[r2SCAN+rVV10] GaInCu2Te4 (space group No. 82): root mean square atomic displacement (Te, ∥ c, 298 K) = 0.106 angstrom, root-mean-square displacement of tellurium perpendicular to the c axis at 298 K = 0.106 angstrom
[r2SCAN+rVV10] ZrSeS (space group No. 156): root mean square atomic displacement (Zr, ∥ c, 298 K) = 0.129 angstrom, root-mean-square displacement of zirconium perpendicular to the c axis at 298 K = 0.081 angstrom, root mean square atomic displacement (Se, ∥ c, 298 K) = 0.101 angstrom, root-mean-square displacement of selenium perpendicular to the c axis at 298 K = 0.091 angstrom, root mean square atomic displacement (S, ∥ c, 298 K) = 0.102 angstrom, root-mean-square displacement of sulfur perpendicular to the c axis at 298 K = 0.090 angstrom
[DFT (r2SCAN)] Mg2BaS3 (space group No. 71): r.m.s. amplitude of vibration of barium parallel to the a axis at 298 K = 0.100 angstrom, RMS atomic displacement (Ba, b axis, 298 K) = 0.120 angstrom, root mean square atomic displacement (Ba, ∥ c, 298 K) = 0.108 angstrom, r.m.s. amplitude of vibration of magnesium parallel to the a axis at 298 K = 0.101 angstrom, RMS atomic displacement (Mg, b axis, 298 K) = 0.101 angstrom, root mean square atomic displacement (Mg, ∥ c, 298 K) = 0.091 angstrom
[DFT (r2SCAN)] SmLiP4O12 (space group No. 15): r.m.s. amplitude of vibration of phosphorus parallel to the a axis at 298 K = 0.076 angstrom, RMS atomic displacement (P, b axis, 298 K) = 0.076 angstrom, root mean square atomic displacement (P, ∥ c, 298 K) = 0.080 angstrom, r.m.s. amplitude of vibration of oxygen parallel to the a axis at 298 K = 0.103 angstrom, RMS atomic displacement (O, b axis, 298 K) = 0.098 angstrom, root mean square atomic displacement (O, ∥ c, 298 K) = 0.101 angstrom
[DFT (r2SCAN)] GeIrTe (space group No. 14): r.m.s. amplitude of vibration of germanium parallel to the a axis at 298 K = 0.066 angstrom, RMS atomic displacement (Ge, b axis, 298 K) = 0.064 angstrom, root mean square atomic displacement (Ge, ∥ c, 298 K) = 0.064 angstrom, r.m.s. amplitude of vibration of iridium parallel to the a axis at 298 K = 0.056 angstrom, RMS atomic displacement (Ir, b axis, 298 K) = 0.054 angstrom, root mean square atomic displacement (Ir, ∥ c, 298 K) = 0.055 angstrom
[r2SCAN+rVV10] GdNaCl4 (space group No. 2): r.m.s. amplitude of vibration of chlorine parallel to the a axis at 298 K = 0.148 angstrom, RMS atomic displacement (Cl, b axis, 298 K) = 0.148 angstrom, root mean square atomic displacement (Cl, ∥ c, 298 K) = 0.139 angstrom
[DFT (r2SCAN)] LaSrON (space group No. 51): r.m.s. amplitude of vibration of strontium parallel to the a axis at 298 K = 0.080 angstrom, RMS atomic displacement (Sr, b axis, 298 K) = 0.087 angstrom, root mean square atomic displacement (Sr, ∥ c, 298 K) = 0.094 angstrom, r.m.s. amplitude of vibration of lanthanum parallel to the a axis at 298 K = 0.077 angstrom, RMS atomic displacement (La, b axis, 298 K) = 0.082 angstrom, root mean square atomic displacement (La, ∥ c, 298 K) = 0.090 angstrom
[DFT (r2SCAN)] VNaS2 (space group No. 160): root mean square atomic displacement (Na, ∥ c, 298 K) = 0.114 angstrom, root-mean-square displacement of sodium perpendicular to the c axis at 298 K = 0.128 angstrom, root mean square atomic displacement (V, ∥ c, 298 K) = 0.087 angstrom, root-mean-square displacement of vanadium perpendicular to the c axis at 298 K = 0.093 angstrom, root mean square atomic displacement (S, ∥ c, 298 K) = 0.086 angstrom, root-mean-square displacement of sulfur perpendicular to the c axis at 298 K = 0.089 angstrom
[r2SCAN+U] WZn2O4 (space group No. 15): r.m.s. amplitude of vibration of zinc parallel to the a axis at 298 K = 0.120 angstrom, RMS atomic displacement (Zn, b axis, 298 K) = 0.126 angstrom, root mean square atomic displacement (Zn, ∥ c, 298 K) = 0.123 angstrom, r.m.s. amplitude of vibration of tungsten parallel to the a axis at 298 K = 0.073 angstrom, RMS atomic displacement (W, b axis, 298 K) = 0.066 angstrom, root mean square atomic displacement (W, ∥ c, 298 K) = 0.060 angstrom
[r2SCAN+rVV10] PtNiS4 (space group No. 10): r.m.s. amplitude of vibration of sulfur parallel to the a axis at 298 K = 0.082 angstrom, RMS atomic displacement (S, b axis, 298 K) = 0.079 angstrom, root mean square atomic displacement (S, ∥ c, 298 K) = 0.104 angstrom
[r2SCAN+U] MoCa2F8 (space group No. 12): r.m.s. amplitude of vibration of fluorine parallel to the a axis at 298 K = 0.116 angstrom, RMS atomic displacement (F, b axis, 298 K) = 0.106 angstrom, root mean square atomic displacement (F, ∥ c, 298 K) = 0.122 angstrom
[DFT (r2SCAN)] defect chalcopyrite Ga2CdS4 (space group No. 82): root mean square atomic displacement (Cd, ∥ c, 298 K) = 0.136 angstrom, root-mean-square displacement of cadmium perpendicular to the c axis at 298 K = 0.114 angstrom, root mean square atomic displacement (Ga, ∥ c, 298 K) = 0.100 angstrom, root-mean-square displacement of gallium perpendicular to the c axis at 298 K = 0.103 angstrom, root mean square atomic displacement (S, ∥ c, 298 K) = 0.108 angstrom, root-mean-square displacement of sulfur perpendicular to the c axis at 298 K = 0.105 angstrom
[DFT (r2SCAN)] TiAlCuS4 (space group No. 74): r.m.s. amplitude of vibration of copper parallel to the a axis at 298 K = 0.097 angstrom, RMS atomic displacement (Cu, b axis, 298 K) = 0.098 angstrom, root mean square atomic displacement (Cu, ∥ c, 298 K) = 0.098 angstrom, r.m.s. amplitude of vibration of aluminum parallel to the a axis at 298 K = 0.090 angstrom, RMS atomic displacement (Al, b axis, 298 K) = 0.085 angstrom, root mean square atomic displacement (Al, ∥ c, 298 K) = 0.105 angstrom
[DFT (r2SCAN)] Cu2SiTe2Se (space group No. 36): r.m.s. amplitude of vibration of copper parallel to the a axis at 298 K = 0.127 angstrom, RMS atomic displacement (Cu, b axis, 298 K) = 0.127 angstrom, root mean square atomic displacement (Cu, ∥ c, 298 K) = 0.122 angstrom, r.m.s. amplitude of vibration of silicon parallel to the a axis at 298 K = 0.095 angstrom, RMS atomic displacement (Si, b axis, 298 K) = 0.097 angstrom, root mean square atomic displacement (Si, ∥ c, 298 K) = 0.098 angstrom
[DFT (r2SCAN)] InCuY2S4 (space group No. 63): r.m.s. amplitude of vibration of indium parallel to the a axis at 298 K = 0.166 angstrom, RMS atomic displacement (In, b axis, 298 K) = 0.156 angstrom, root mean square atomic displacement (In, ∥ c, 298 K) = 0.254 angstrom, r.m.s. amplitude of vibration of sulfur parallel to the a axis at 298 K = 0.089 angstrom, RMS atomic displacement (S, b axis, 298 K) = 0.100 angstrom, root mean square atomic displacement (S, ∥ c, 298 K) = 0.110 angstrom
[r2SCAN+U] FeMgP2O7 (space group No. 2): r.m.s. amplitude of vibration of magnesium parallel to the a axis at 298 K = 0.079 angstrom, RMS atomic displacement (Mg, b axis, 298 K) = 0.094 angstrom, root mean square atomic displacement (Mg, ∥ c, 298 K) = 0.091 angstrom, r.m.s. amplitude of vibration of iron parallel to the a axis at 298 K = 0.075 angstrom, RMS atomic displacement (Fe, b axis, 298 K) = 0.087 angstrom, root mean square atomic displacement (Fe, ∥ c, 298 K) = 0.092 angstrom
[DFT (r2SCAN)] TaAs (space group I41md): root mean square atomic displacement (Ta, ∥ c, 298 K) = 0.054 angstrom, root-mean-square displacement of tantalum perpendicular to the c axis at 298 K = 0.053 angstrom, root mean square atomic displacement (As, ∥ c, 298 K) = 0.058 angstrom, root-mean-square displacement of arsenic perpendicular to the c axis at 298 K = 0.056 angstrom
[DFT (r2SCAN)] Pd4Se (space group No. 114): root mean square atomic displacement (Pd, ∥ c, 298 K) = 0.093 angstrom, root-mean-square displacement of palladium perpendicular to the c axis at 298 K = 0.094 angstrom, root mean square atomic displacement (Se, ∥ c, 298 K) = 0.084 angstrom, root-mean-square displacement of selenium perpendicular to the c axis at 298 K = 0.084 angstrom
[DFT (r2SCAN)] pseudowollastonite (CaSiO3) (space group C2/c): r.m.s. amplitude of vibration of oxygen parallel to the a axis at 298 K = 0.103 angstrom, RMS atomic displacement (O, b axis, 298 K) = 0.104 angstrom, root mean square atomic displacement (O, ∥ c, 298 K) = 0.096 angstrom
[r2SCAN+U] MgMnSnO4 (space group Imma): r.m.s. amplitude of vibration of tin parallel to the a axis at 298 K = 0.067 angstrom, RMS atomic displacement (Sn, b axis, 298 K) = 0.054 angstrom, root mean square atomic displacement (Sn, ∥ c, 298 K) = 0.061 angstrom, r.m.s. amplitude of vibration of oxygen parallel to the a axis at 298 K = 0.078 angstrom, RMS atomic displacement (O, b axis, 298 K) = 0.073 angstrom, root mean square atomic displacement (O, ∥ c, 298 K) = 0.074 angstrom
[DFT (r2SCAN)] AuRbO (space group No. 139): root mean square atomic displacement (Rb, ∥ c, 298 K) = 0.133 angstrom, root-mean-square displacement of rubidium perpendicular to the c axis at 298 K = 0.140 angstrom, root mean square atomic displacement (Au, ∥ c, 298 K) = 0.130 angstrom, root-mean-square displacement of gold perpendicular to the c axis at 298 K = 0.113 angstrom, root mean square atomic displacement (O, ∥ c, 298 K) = 0.150 angstrom, root-mean-square displacement of oxygen perpendicular to the c axis at 298 K = 0.120 angstrom
[r2SCAN+rVV10] Na2S·5H2O (space group Cmcm): r.m.s. amplitude of vibration of hydrogen parallel to the a axis at 298 K = 0.203 angstrom, RMS atomic displacement (H, b axis, 298 K) = 0.205 angstrom, root mean square atomic displacement (H, ∥ c, 298 K) = 0.186 angstrom, r.m.s. amplitude of vibration of sulfur parallel to the a axis at 298 K = 0.134 angstrom, RMS atomic displacement (S, b axis, 298 K) = 0.134 angstrom, root mean square atomic displacement (S, ∥ c, 298 K) = 0.116 angstrom
[DFT (r2SCAN)] PdZnTeO6 (space group No. 163): root mean square atomic displacement (Zn, ∥ c, 298 K) = 0.086 angstrom, root-mean-square displacement of zinc perpendicular to the c axis at 298 K = 0.084 angstrom, root mean square atomic displacement (Pd, ∥ c, 298 K) = 0.063 angstrom, root-mean-square displacement of palladium perpendicular to the c axis at 298 K = 0.052 angstrom, root mean square atomic displacement (Te, ∥ c, 298 K) = 0.064 angstrom, root-mean-square displacement of tellurium perpendicular to the c axis at 298 K = 0.053 angstrom
[DFT (r2SCAN)] zinc blödite (Na2Zn(SO4)2·4H2O): r.m.s. amplitude of vibration of oxygen parallel to the a axis at 298 K = 0.124 angstrom, RMS atomic displacement (O, b axis, 298 K) = 0.128 angstrom, root mean square atomic displacement (O, ∥ c, 298 K) = 0.127 angstrom